Computed values

Compound; Space group; Case; experiment; Theory; Remark; Result
MoTaS3Se; P3m1; neutral Mo_{Ta} defect, 24-atom host supercell; -; r2SCAN+rVV10; -; N(E) within ~0.4 eV of EF 0.279 states/eV per atom
zircon-type ZrSiO4; -; neutral Va_{Zr} defect, 36-atom host supercell; -; GGA-PBEsol; doubtful; "total spin magnetic moment of the cell 4 μ_B; highest spin moment of any atom 0.460 μ_B"
2H-tungsten(IV) telluride; -; two-dimensional structure, 4 monolayers; WTe2 (1T'): band gap = 0.06 eV (monolayer, film, epitaxial, approximate, spin-orbit gap, STS and ARPES); rVV10; -; calculated VBM–CBM gap 0.88 eV
HfZrO4 (hafnium zirconate); -; slab model of the (010) surface, approximately 7 Å in thickness, {100}-oriented in the parent tetragonal frame, selenium in place of the outermost oxygen; -; HSE06; doubtful: the step to a band edge, which was taken from another method's bands, may not hold here; calculated VBM–CBM gap 0.51 eV
Hg2SSe(1 1 0) slab; Pmc21; slab thickness = 3.7 Å; -; LDA; doubtful: it includes the strain energy of another functional's geometry; surface energy 0.32 J m-2
magnesium metasilicate perovskite(0 0 1) slab; -; slab thickness = 4.8 Å; -; GGA-PBEsol; -; IP 6.00 eV
CeOS; P3m1; two-dimensional structure, 1 ML; -; MACE-MPA-0+D3(BJ) (machine-learned potential); -; E_f -2.65 eV/atom
Ti3CN2(0 0 1) slab; I4/mmm; slab thickness = 12.7 Å; -; PET-MAD-S 1.6 (machine-learned potential); -; surface energy 1.33 J m-2
Cd12S10TeSe; P1; -; -; BLYP+D3; -; cell volume per atom 26.7 Å³ per atom
ε-diindium trisulfide(0001) slab; -; slab thickness = 8.8 Å; -; GGA-PBEsol; -; "average distance from each atom to its closest neighbor 2.572 angstrom; film thickness t from the outermost nuclear positions 6.019 angstrom; smallest interatomic separation 2.509 angstrom"
C40 chromium disilicide(0001) slab; -; slab thickness = 6.3 Å; CrSi2 (P6222): work function = 3.7 eV; r²SCAN; doubtful; WF 4.20 eV
ZnHg2Te3; C2; -; -; GGA-PBEsol; -; "unit-cell edge length a 7.449 angstrom; b 4.573 angstrom; unit-cell parameter c 10.05 angstrom; theoretical density 8.249 g/cm³; average distance from each atom to its closest neighbor 2.687 angstrom; average distance from Zn to its 4 nearest neighbors 2.676 angstrom"